RPBE//rev-vdW-DF2 gives H2O bound to the Si-terminated (210) face of HfSi (unit cell with b < c < a) (remark: the same calculation in rev-vdW-DF2 missed its lab check on binding energies) a harmonic Gibbs free energy of adsorption at 10 Pa and 200 °C of 0.50 eV, a harmonic Gibbs free energy of adsorption at 10 Pa and 300 °C of 0.72 eV and a harmonic Gibbs free energy of adsorption at 10 Pa and 400 °C of 0.93 eV. rev-vdW-DF2 gives CH3NCH2 on the (111) surface of molybdenum (remark: this method missed its lab check on binding energies) a harmonic Gibbs free energy of adsorption at 10 Pa and 200 °C of -1.02 eV, a harmonic Gibbs free energy of adsorption at 10 Pa and 300 °C of -0.76 eV and a harmonic Gibbs free energy of adsorption at 10 Pa and 400 °C of -0.49 eV.